Calculated properties

Silver substituting for aluminum in rhombohedral TaAlCSi [No. 160] (Ag doping level: 14.3%) was studied in DFT (PBE), where its density of states within about 0.4 eV of the Fermi energy equals 0.305 states/eV per atom. rhombohedral calcium aluminum tin oxide CaAl2SnO6 [No. 148] was studied in DFT (PBEsol), where its static εr equals 9. Within DFT (PBEsol), As substituting for Si (site 1 of 2) in BaSrSi4 [P2/m] (1 in 16) is found to have a substitution energy E_sub of 0.0 eV. Na2CuInP2 [P-4m2] was studied in PET-OMat-S (machine-learned potential), where its atomic volume equals 20 A^3/atom. Within DFT (PBE), the (010) surface of WGeSi [Cmcm] (4.0 Å film) is found to have a specific surface energy of 1.5 J/m². Within PBE+D3(BJ), iodine substituting for selenium (site 3 of 5) in trigonal W4Se5Te3 [No. 156] (I doping level: 6.67%) is found to have an a of 3.366 Å, a lattice parameter c of 26.49 Å, a ⟨d⟩ from the doped site to its 3 NNs of 2.787 Å and a relative variation of the volume per atom of 1.081 %. Within DFT (r2SCAN), neutral antisite germanium on the silicon sublattice (next to 2 C) in orthorhombic Si4C3Ge [No. 25] (32 atoms per supercell) is found to have a mean outward relaxation of the nearest neighbours around the defect of 0.088 Å and a largest displacement of a host atom of 0.426 Å. trigonal LiCrPBr [No. 156] was studied in SevenNet-l3i5 (machine-learned potential), where its atomic volume equals 19 A^3/atom. Within DFT (r2SCAN), selenium substituting for phosphorus (site 1 of 3) in monoclinic Al4P3As [No. 6] (site fraction 1/12) is found to have a calculated widest DOS gap near the Fermi level EF of 2.016 eV and a calculated HOMO-LUMO gap of 0.000 eV. Within DFT (PBE), a 2D form of orthorhombic BN [No. 42] (2 monolayers) is found to have a CBM depth below vacuum of 1.6 eV. As measured, BN (cubic, F-43m) has an electron affinity of -0.3 eV. Within MACE-MPA-0 (machine-learned potential), a neutral Ge vacancy in SiGe [Pmma] (32-atom cell, Si-rich) is found to have a formation enthalpy of 2.3 eV. Neutral antisite silicon on the germanium sublattice in trigonal GeSi2 [No. 164] (in-plane biaxial strain of +1%, (0001) orientation (pseudocubic {111}), 24-atom simulation cell) was studied in DFT (PBEsol), where its calculated widest DOS gap near the Fermi level EF equals 0.450 eV and its calculated HOMO-LUMO gap equals 0.450 eV. Within PBE+D3(BJ), Sb substituting for Ta in MoTaSe2S2 [P-6m2] (11.1% Sb) (remark: doubtful: the average over energy may be far from the value at the Fermi level itself, and can even change the other way) is found to have a density of states within about 0.4 eV of the Fermi energy of 0.299 states/eV per atom. Antimony substituting for tungsten (site 2 of 2) in hexagonal tungsten molybdenum selenide W3MoSe8 [No. 187] (site fraction 1/9) was studied in rev-vdW-DF2, where its substitution energy E_sub equals 4.1 eV. Within revPBE, orthorhombic lithium palladium oxide Li2PdO2 [No. 71] (remark: doubtful: it includes the strain energy of another functional's geometry) is found to have a formation energy per atom of -1.2 eV atom⁻¹. Within hybrid DFT (HSE06), a trigonal gallium aluminum phosphide GaAl2P3(11-20) slab [No. 156] (5.8 Å slab) is found to have a CBM depth below vacuum of 5.0 eV. A neutral Li-on-Mg antisite in LiMgH3 [R3c] (70-atom cell, from the pure elements) was studied in PET-OMat-S (machine-learned potential), where its formation enthalpy equals 0.6 eV. The (10-10) surface of AuScO2 [P63/mmc] (5.6 Å film) was studied in WC, where its calculated min. direct gap equals 2.520 eV. tetragonal intermetallic Fe2Co3Ni3 [No. 115] was studied in SevenNet-l3i5 (machine-learned potential), where its elastic stiffness c44 equals 144.8 GPa. Within DFT (LDA), Pb2SSe [P4/nmm] is found to have a formation energy per atom of -0.6 eV atom⁻¹. Within DFT (LDA), lead substituting for barium in scheelite-type BaWO4 (site fraction 1/4) is found to have a calculated widest DOS gap near the Fermi level EF of 4.096 eV and a calculated HOMO-LUMO gap of 4.096 eV. Within DFT (PBEsol), gallium substituting for silicon in orthorhombic Pd2SiGe [No. 26] (site fraction 1/8) is found to have a density of states within about 0.4 eV of the Fermi energy of 0.263 states/eV per atom. Within DFT (LDA), antimony substituting for zirconium in orthorhombic hafnium titanium zirconium oxide HfTiZr2O8 [No. 21] (site fraction 1/6) is found to have a net spin magnetic moment per cell of 0.907 μ_B and a maximum site-projected spin moment of 0.163 μ_B. chalcopyrite CuAlS2 [I-42d] was studied in DFT (PBEsol), where its formation energy per atom equals -0.8 eV atom⁻¹. Hf substituting for Ti in Ti3Al [P63/mmc] (1 in 18) was studied in DFT (PBEsol), where its a equals 5.713 Å, its lattice parameter c equals 4.626 Å, its ⟨d⟩ from the doped site to its 12 NNs equals 2.880 Å and its relative variation of the volume per atom equals 1.322 %. a CuPt-type GaInAs2(11-20) slab (4.2 Å slab) was studied in optB88-vdW, where its CBM depth below vacuum equals 3.8 eV. A 2D form of trigonal H2P2ZrO6 [No. 164] (layer count 1) was studied in DFT (PBEsol), where its ionization potential equals 6.4 eV. Within rSCAN, rhombohedral AlB3P2As2 [No. 160] is found to have a calculated widest DOS gap near the Fermi level EF of 0.475 eV and a calculated HOMO-LUMO gap of 0.475 eV. orthorhombic strontium ruthenium oxide SrRuO3 [No. 62] was studied in DFT (PBEsol), where its density of states within about 0.4 eV of the Fermi energy equals 0.830 states/eV per atom. A 2D form of trigonal InGaSSe [No. 156] (4 monolayers) was studied in PET-OMat-S+D3(BJ) (machine-learned potential), where its cleaving energy equals 0.3 J/m². Within DFT (PBEsol), the (11-20) surface of SnSiGe2 [R3m] (6.2 Å film, hydrogen-capped) is found to have a surface energy referenced to the bulk and molecular H2 of 0.246 J/m². Within DFT (r2SCAN), the (110) surface of ZnTe [F-43m] (13.1 Å film) is found to have an average distance from each atom to its closest neighbor of 2.609 Å, a distance between the top and bottom atomic planes of the slab of 11.20 Å and a minimum atomic pair distance r_min of 2.585 Å.